Simulation summary

Crystal  Symmetry  Case  Functional  Remark  Density of electronic states g(E) within roughly 0.4 eV on either side of the Fermi level [states/eV per atom]
MoWTa₂N₄  P3m1  neutral W_Ta (site 2 of 2), 32-site supercell  GAM  doubtful: the cells may differ in a second way, such as a distortion that only some of them made, so their differences needn't come from the stated change  0.303
Ga₂TaTi₃C₂  P3m1  Si_C (next to 6 Ti), 1/8 substitution  DFT-HSE06  -  0.276
Zr₂Hf₂MgN₅  Cm  -  AM05  -  0.211
SnInNi₆  P-6m2  neutral In_Ni (site 1 of 2), 24-site supercell  mTASK  -  0.659
AlCuRhTi  F-43m  neutral V_Ti, 32-site supercell  DFT (LDA)  -  0.734
Ga₂Zn₆Mg  Immm  neutral V_Ga, 27-site supercell  DFT-r2SCAN  -  0.289
Sc₃Se  P1  neutral Cᵢ, 32-site supercell  DFT-r2SCAN  -  0.969
Zn₂WTi₃  P4/mmm  Au_Zn, 1/8 substitution  DFT-HSE06  -  0.609